Simulation summary

Calculations on NiCu$_{2}$O$_{3}$ (No. 59) with DFT-HSE06 yield a magnitude of the largest Ni magnetic moment within atomic spheres of 1.68 μB, a magnitude of the largest Cu magnetic moment within atomic spheres of 0.70 μB and a magnitude of the largest O magnetic moment within atomic spheres of 0.12 μB.
With r2SCAN+U+rVV10, we obtain for TiGaCs$_{2}$Cl$_{6}$ (No. 71) an E(VB) − E(VB−1) in the spin channel of the valence-band maximum of 0.20 eV.
With r2SCAN shifted to the HSE06 gap, we obtain for Ba2La2Ge4O13 (C2/c) a refractive index along a* (λ = 589 nm) of 1.82, a refractive index for 589 nm light polarised parallel to the c-axis of 1.83 and a real part of the refractive index for E ∥ b at 589 nm of 1.85.
With DFT-r2SCAN, we obtain for SnPt$_{2}$Tb (No. 194) an average Bader volume of Tb of 15.8 Å³, an average Bader volume of Pt of 23.0 Å³ and an average Bader volume of Sn of 19.1 Å³.